Calculated properties

Calculations on Sr$_2$Ca$_4$SeTe$_5$ [C2/m] (uniaxial strain ∥ [010]: +2%) with DFT-HSE06 yield a V/N of 33.4 Å³/atom. With PET-OMat-S (machine-learned potential), we obtain for WMn2AlB4 [Pmmm] a formation energy from the elements of -0.36 eV per atom. Calculations on CdAg2C2O6 [P-3] with rev-vdW-DF2 yield a formation energy from the elements of -1.05 eV per atom. Calculations on Ti$_4$CdAu [Pmmn] with MACE-MPA-0 (machine-learned potential) yield a bulk modulus B$_0$ of 113 GPa. Calculations on Ti$_3$Nb$_3$Pt$_2$ [R32] with MS0 yield a V/N of 16.3 Å³/atom. Calculations on CaPb4S5 [I4/m] with SCAN (remark: doubtful: it includes the strain energy of another functional's geometry) yield a formation energy from the elements of -0.96 eV per atom. Calculations on FePd6Ni2 [Fmmm] with DFT-r2SCAN yield a magnetic moment per atom of 0.78 Bohr magnetons per atom. With DFT-r2SCAN, we obtain for Nb$_2$SiC [P6$_3$/mmc] a V/N of 13.9 Å³/atom. With WC, we obtain for Ca$_3$LaPd$_4$ [P4/mmm] a density of states within about 0.2 eV of the Fermi energy of 0.357 states/eV per atom. Calculations on Rb2NaFeH6 [P-3m1] with DFT-r2SCAN yield a magnetic moment per atom of 0.10 Bohr magnetons per atom. With DFT-HSE06, we obtain for CoNi$_8$CuSn$_2$ [P3m1] (remark: doubtful: the cell isn't fully relaxed) a computed electronic band gap of 0.00 eV. With PBEsol+D3(BJ), we obtain for C5H10CdN4O4S2 [P212121] (at 4 GPa) a V/N of 9.2 Å³/atom. Calculations on MgAg$_2$ZrSe$_4$ [I-4] with HSE12s yield a computed electronic band gap of 2.66 eV. Calculations on K$_3$MgZn$_2$Sb$_3$O$_{12}$ [C2] with SevenNet-l3i5 (machine-learned potential) yield a polycrystalline shear modulus in the Voigt-Reuss-Hill approximation of 11.09 GPa, a Hill-averaged Young's modulus of 29.93 GPa, a ν$_H$ of 0.349, a v$_L$ (polycrystal) of 3.808 km/s, a v$_t$ (polycrystal) of 1.834 km/s and an elastic Debye temperature θ$_D$ of 226.6 K. Calculations on Mg$_2$Y$_6$N [Fm-3m] ((001) biaxial strain, ε$_∥$ = -2.4%, ε$_⊥$ = 0) with PBEsol+D3(BJ) yield a density of states within about 0.2 eV of the Fermi energy of 1.127 states/eV per atom, an energy difference ΔE with respect to the unstrained lattice of 12.68 meV/atom and a mean in-plane stress (negative in compression) of -3.534 GPa. With DFT-r2SCAN, we obtain for TaCu$_2$Al$_5$ [I4/mmm] a mass density of 6.396 g/cm3, a ⟨d$_{NN}$⟩ of 2.598 Å, a unit-cell parameter a of 3.885 Å, a c-axis lattice parameter of 15.24 Å and a ⟨d⟩ from the Cu site to its 12 NNs of 2.644 Å.